Computed values

An O atom (bonded to 4 Zn; 2.87 Å from the defect) at an O vacancy holding one H (charge -1; as H on metal; the missing O was bonded to 2 In and 2 Zn; nearest metals Zn at 1.9 Å, In at 2.0 Å, In at 2.5 Å, Zn at 2.8 Å and In at 3.5 Å) in a-InGaZnO4 model prepared by cooling at 270 K/ps was studied in LAK on r²SCAN geometries (remark: such values missed their lab check; a learned potential made the glass; metals trap two of the electrons, and in HSE06 such forms are almost never as stable as charge +1; includes a lasting rearrangement of the glass), where its nuclear quadrupole coupling constant C_Q of ¹⁷O equals 0.48 MHz.